{"formula": "KAuO2", "sg": "Cmcm", "xc": "DFT-HSE06", "net moment [μB/atom]": 0.00}